Q: What does MACE-MPA-0 (machine-learned potential) give for HfAgAu7 (space group Fmm2) (remark: doubtful: the cell and its end members may not have kept one structure)?
A: The mixing enthalpy with respect to I4/mmm HfAu8 and I4/mmm HfAg8 is -20.55 meV atom⁻¹.